Calculated properties

Na2BaO2 (I-42d) | r²SCAN | magnetic moment 0.0 μB/atom
ScNiAs (F-43m) | r²SCAN | magnetic moment 0.0 μB/atom
Ag2Be2SnS5 (Pc) | r²SCAN+rVV10 | magnetic moment 0.0 μB/atom
Au4MoTe4 (P-3) | r²SCAN+rVV10 | magnetic moment 0.0 μB/atom
Mn3FeS4 (Pmn21) | r²SCAN | magnetic moment 0.1 μB/atom
InGaS (Cmcm) | r²SCAN+rVV10 | magnetic moment 0.0 μB/atom
CoF2 (Pbcn) | r²SCAN+U | magnetic moment 0.0 μB/atom
Ag3Sn6As (P2/m) | r²SCAN | magnetic moment 0.0 μB/atom
Al2RuVO6 (P1) | r²SCAN+U | magnetic moment 0.1 μB/atom
HfMnAs (Pnma) | r²SCAN | magnetic moment 0.0 μB/atom
Al2TiS4 (P-4m2) | r²SCAN+rVV10 | magnetic moment 0.0 μB/atom
CuHgPCl (Cmmm) | r²SCAN+rVV10 | magnetic moment 0.0 μB/atom